Computed values

(100)-oriented orthorhombic ClO2SbSr surface (space group Cmcm), thickness t = 8.5 Å
functional: HSE06
mean distance to the nearest neighbour: 2.327 Å
distance between the film's outermost nuclei: 8.291 Å
shortest distance between two atoms: 1.962 Å

(010)-oriented monoclinic Ga2In2La3 surface (space group C2/m), thickness t = 4.1 Å
functional: r²SCAN
mean distance to the nearest neighbour: 2.829 Å
distance between the film's outermost nuclei: 2.562 Å
shortest distance between two atoms: 2.505 Å

(010)-oriented orthorhombic AgCs2NbS4 surface (space group Fddd), thickness t = 7.0 Å
functional: HSE06
mean distance to the nearest neighbour: 2.583 Å
distance between the film's outermost nuclei: 5.354 Å
shortest distance between two atoms: 2.262 Å

(110)-oriented monoclinic In5Sn6 surface (space group C2/m), thickness t = 16.2 Å
functional: PBEsol
mean distance to the nearest neighbour: 3.013 Å
distance between the film's outermost nuclei: 14.50 Å
shortest distance between two atoms: 2.946 Å